{"formula": "amorphous SiO2 with 4.1×10¹⁴ OH/cm²", "case": "MoCl5 adsorbed on a full inhibitor layer of phenylphosphonic acid (bound by PhPO3H2 + OH* → PC6H6O3* + H2O; 3.4 per nm²), less one molecule per cell,, 1.45 nm² cell", "xc": "transition-state theory on HSE06-D3(BJ)//r2SCAN+rVV10", "remark": "not checked against measurements; one patch of a glass that a learned potential made; the slab has a lower form; with estimated vibrations", "activation energy of non-dissociative desorption at 400 °C (Arrhenius) [eV]": 1.91, "log10 of the rate coefficient for molecular desorption in s⁻¹ at 250 °C": -0.8, "log10 of the rate coefficient for molecular desorption in s⁻¹ at 400 °C": 3.3, "log10 of the rate coefficient for molecular desorption in s⁻¹ at 550 °C": 5.9}
{"formula": "amorphous HfO2 with 6.7×10¹⁴ OH/cm²", "case": "methoxo(methyl)bis(methylcyclopentadienyl)hafnium adsorbed on a full inhibitor layer of bis(dimethylamino)dimethylsilane (bound by SiMe2(NMe2)2 + H* → SiC4H12N* + C2H7N; 1.7 per nm²), less one molecule per cell,, 1.19 nm² cell", "xc": "transition-state theory on rev-vdW-DF2//r2SCAN+rVV10", "remark": "not checked against measurements; one patch of a glass that a learned potential made; with estimated vibrations", "activation energy of non-dissociative desorption at 250 °C (Arrhenius) [eV]": 1.11, "log10 of the rate coefficient for molecular desorption in s⁻¹ at 150 °C": 5.5, "log10 of the rate coefficient for molecular desorption in s⁻¹ at 250 °C": 8.0, "log10 of the rate coefficient for molecular desorption in s⁻¹ at 350 °C": 9.7}
{"formula": "bare Ru(0001) surface", "case": "RuO4 adsorbed on a full inhibitor layer of butylphosphonic acid (bound by BuPO3H2 → PC4H10O3* + ½ H2; 5.7 per nm²), 1.57 nm² cell", "xc": "transition-state theory on r2SCAN+rVV10", "remark": "not checked against measurements; each molecule is taken to wait as the bound ion; the adsorbed precursor is ionized, so this holds only at about one per cell; the reference layer relaxed to a lower form; with estimated vibrations", "activation energy of non-dissociative desorption at 250 °C (Arrhenius) [eV]": 1.03, "log10 of the pre-exponential factor for molecular desorption in s⁻¹ at 250 °C": 15.4, "log10 of the rate coefficient for molecular desorption in s⁻¹ at 150 °C": 3.1, "log10 of the rate coefficient for molecular desorption in s⁻¹ at 250 °C": 5.5, "log10 of the rate coefficient for molecular desorption in s⁻¹ at 350 °C": 7.1}
{"formula": "bare Mo(110) surface", "case": "H2 adsorbed on a full inhibitor layer of benzenethiol (bound by PhSH → C6H5* + S* + ½ H2; 2.0 per nm²), 1.54 nm² cell", "xc": "transition-state theory on optB88-vdW//r2SCAN+rVV10", "remark": "r2SCAN+rVV10 missed its lab check on layers' densities and losses", "activation energy of non-dissociative desorption at 250 °C (Arrhenius) [eV]": 0.00, "log10 of the rate coefficient for molecular desorption in s⁻¹ at 150 °C": 12.7, "log10 of the rate coefficient for molecular desorption in s⁻¹ at 250 °C": 12.7, "log10 of the rate coefficient for molecular desorption in s⁻¹ at 350 °C": 12.7, "log10 of the rate coefficient for molecular desorption in s⁻¹ at 450 °C": 12.7}
{"formula": "bare W(110) surface", "case": "MoO2Cl2 adsorbed on a full inhibitor layer of (dimethylamino)trimethylsilane (bound by SiMe3(NMe2) → SiC5H14N* + ½ H2; 2.0 per nm²), 1.48 nm² cell", "xc": "transition-state theory on rev-vdW-DF2//r2SCAN+rVV10", "remark": "not checked against measurements; with estimated vibrations", "activation energy of non-dissociative desorption at 400 °C (Arrhenius) [eV]": 1.34, "log10 of the rate coefficient for molecular desorption in s⁻¹ at 250 °C": 5.1, "log10 of the rate coefficient for molecular desorption in s⁻¹ at 400 °C": 8.0, "log10 of the rate coefficient for molecular desorption in s⁻¹ at 550 °C": 9.8}
{"formula": "Cu2O(100) with 5.6 bridging OH per nm² (a model of copper's native oxide)", "case": "bis(ethylcyclopentadienyl)ruthenium adsorbed on a full inhibitor layer of ethanol (bound by EtOH + OH* → C2H5O* + H2O; 5.6 per nm²), less one molecule per cell,, 1.43 nm² cell", "xc": "transition-state theory on HSE06-D3(BJ)//r2SCAN+rVV10", "remark": "not checked against measurements; with estimated vibrations", "activation energy of non-dissociative desorption at 250 °C (Arrhenius) [eV]": 0.67, "log10 of the rate coefficient for molecular desorption in s⁻¹ at 150 °C": 10.3, "log10 of the rate coefficient for molecular desorption in s⁻¹ at 250 °C": 11.8, "log10 of the rate coefficient for molecular desorption in s⁻¹ at 350 °C": 12.8}
{"formula": "amorphous TiO2 with 4.1×10¹⁴ OH/cm²", "case": "MoO2Cl2 adsorbed, 1.46 nm² cell", "xc": "transition-state theory on r2SCAN+rVV10", "remark": "not checked against measurements; one patch of a glass that a learned potential made", "activation energy of non-dissociative desorption at 250 °C (Arrhenius) [eV]": 1.26, "log10 of the pre-exponential factor for molecular desorption in s⁻¹ at 250 °C": 18.5, "log10 of the rate coefficient for molecular desorption in s⁻¹ at 150 °C": 3.4, "log10 of the rate coefficient for molecular desorption in s⁻¹ at 250 °C": 6.3, "log10 of the rate coefficient for molecular desorption in s⁻¹ at 350 °C": 8.2, "log10 of the rate coefficient for molecular desorption in s⁻¹ at 450 °C": 9.6}
{"formula": "H-passivated Si(100)-2×1 with each dimer atom bonded to one H", "case": "bis(2,4-dimethylpentadienyl)ruthenium adsorbed, 1.18 nm² cell", "xc": "transition-state theory on HSE06-D3(BJ)//r2SCAN+rVV10", "remark": "not checked against measurements; crowded by its periodic images", "activation energy of non-dissociative desorption at 250 °C (Arrhenius) [eV]": 0.62, "log10 of the rate coefficient for molecular desorption in s⁻¹ at 150 °C": 10.0, "log10 of the rate coefficient for molecular desorption in s⁻¹ at 250 °C": 11.4, "log10 of the rate coefficient for molecular desorption in s⁻¹ at 350 °C": 12.4, "log10 of the rate coefficient for molecular desorption in s⁻¹ at 450 °C": 13.0}
{"formula": "amorphous Al2O3 with 7.2×10¹⁴ OH/cm²", "case": "1,3-diisopropylimidazol-2-ylidene adsorbed, 2.22 nm² cell", "xc": "transition-state theory on ωB97M-V//r2SCAN+rVV10", "remark": "not checked against measurements; one patch of a glass that a learned potential made; the slab has a lower form", "activation energy of non-dissociative desorption at 250 °C (Arrhenius) [eV]": 2.00, "log10 of the rate coefficient for molecular desorption in s⁻¹ at 150 °C": -4.8, "log10 of the rate coefficient for molecular desorption in s⁻¹ at 250 °C": -0.3, "log10 of the rate coefficient for molecular desorption in s⁻¹ at 350 °C": 2.8, "log10 of the rate coefficient for molecular desorption in s⁻¹ at 450 °C": 5.0}
{"formula": "amorphous Si3N4 bearing 4.3 fluorine atoms and 4.3 NH groups per square nanometer", "case": "tricarbonyl(trimethylenemethane)ruthenium adsorbed, 1.16 nm² cell", "xc": "transition-state theory on r2SCAN+rVV10", "remark": "not checked against measurements; one patch of a glass that a learned potential made; the slab has a lower form", "activation energy of non-dissociative desorption at 250 °C (Arrhenius) [eV]": 0.56, "log10 of the pre-exponential factor for molecular desorption in s⁻¹ at 250 °C": 17.1, "log10 of the rate coefficient for molecular desorption in s⁻¹ at 150 °C": 10.4, "log10 of the rate coefficient for molecular desorption in s⁻¹ at 250 °C": 11.7, "log10 of the rate coefficient for molecular desorption in s⁻¹ at 350 °C": 12.5, "log10 of the rate coefficient for molecular desorption in s⁻¹ at 450 °C": 13.1}
{"formula": "AlN(0001) surface terminated by NH2 on three quarters of the top Al and by NH3 on the remaining quarter", "case": "pyridine adsorbed, 1.00 nm² cell", "xc": "transition-state theory on rev-vdW-DF2//r2SCAN+rVV10", "remark": "not checked against measurements; the polar slab has an unscreened field", "activation energy of non-dissociative desorption at 250 °C (Arrhenius) [eV]": 0.33, "log10 of the rate coefficient for molecular desorption in s⁻¹ at 150 °C": 11.8, "log10 of the rate coefficient for molecular desorption in s⁻¹ at 250 °C": 12.6, "log10 of the rate coefficient for molecular desorption in s⁻¹ at 350 °C": 13.1}
{"formula": "hydroxylated m-ZrO2(-111) surface (4.5 bridging OH/nm²)", "case": "H2O adsorbed on a full inhibitor layer of 3-hexyne (bound by hexyne + H* → C6H11*; 3.0 per nm²), 1.33 nm² cell", "xc": "transition-state theory on HSE06-D3(BJ)//r2SCAN+rVV10", "remark": "r2SCAN+rVV10 missed its lab check on layers' densities and losses", "activation energy of non-dissociative desorption at 250 °C (Arrhenius) [eV]": 1.08, "log10 of the rate coefficient for molecular desorption in s⁻¹ at 150 °C": 3.9, "log10 of the rate coefficient for molecular desorption in s⁻¹ at 250 °C": 6.4, "log10 of the rate coefficient for molecular desorption in s⁻¹ at 350 °C": 8.1, "log10 of the rate coefficient for molecular desorption in s⁻¹ at 450 °C": 9.3}
{"formula": "bare TiN(100)", "case": "MoO2Cl2 adsorbed on a full inhibitor layer of ethanol (bound by EtOH → C2H5O* + ½ H2; 6.7 per nm²), less one molecule per cell,, 1.78 nm² cell", "xc": "transition-state theory on optB88-vdW//r2SCAN+rVV10", "remark": "not checked against measurements; with estimated vibrations", "activation energy of non-dissociative desorption at 400 °C (Arrhenius) [eV]": 3.57, "log10 of the rate coefficient for molecular desorption in s⁻¹ at 250 °C": -15.3, "log10 of the rate coefficient for molecular desorption in s⁻¹ at 400 °C": -7.6, "log10 of the rate coefficient for molecular desorption in s⁻¹ at 550 °C": -2.8}
{"formula": "bare Cu(111) surface", "case": "tetraisopropoxohafnium adsorbed on a full inhibitor layer of acetylacetone (enol) (bound by Hacac → C5H7O2* + ½ H2; 2.7 per nm²), 1.48 nm² cell", "xc": "transition-state theory on optB88-vdW//r2SCAN+rVV10", "remark": "not checked against measurements; the inhibitors move aside, over an unknown barrier; with estimated vibrations", "activation energy of non-dissociative desorption at 250 °C (Arrhenius) [eV]": 1.27, "log10 of the rate coefficient for molecular desorption in s⁻¹ at 150 °C": 5.9, "log10 of the rate coefficient for molecular desorption in s⁻¹ at 250 °C": 8.8, "log10 of the rate coefficient for molecular desorption in s⁻¹ at 350 °C": 10.7}